manganese hafnium fluoride Mn2HfF8 (C2/m) by r²SCAN+U -> mean electron effective mass 0.63 electron masses
C21H15NO3 (P-1) by r²SCAN+rVV10 -> mean electron effective mass 43.00 electron masses
lithium scandium titanium sulfide Li3ScTi2S6 (P-1) by r²SCAN -> mean electron effective mass 1.20 electron masses
Rb3GaSe3 (C2/m) by r²SCAN+rVV10 -> mean electron effective mass 0.30 electron masses
BaAg2SiTeSe3 (Cm) by r²SCAN+rVV10 -> mean electron effective mass 0.19 electron masses
NiTeI2 (P21/m) by r²SCAN+U+rVV10 -> mean electron effective mass 0.79 electron masses
cesium potassium chromium bromide Cs3KCr2Br9 (P-3m1) by r²SCAN+U+rVV10 -> mean electron effective mass 1.10 electron masses
manganese(II) perrhenate (C2/m) by r²SCAN+U+rVV10 -> mean electron effective mass 2.70 electron masses
C16H11Cl2NO4 (P-1) by r²SCAN+rVV10 -> mean electron effective mass 13.00 electron masses
rubidium magnesium hafnium selenide Rb2MgHf2Se6 (C2/m) by r²SCAN+rVV10 -> mean electron effective mass 0.77 electron masses
magnesium manganese nitride Mg3MnN3 (Cmcm) by r²SCAN -> mean electron effective mass 1.70 electron masses
yttrium tantalum nitride YTa3N6 (P21/m) by r²SCAN -> mean electron effective mass 0.65 electron masses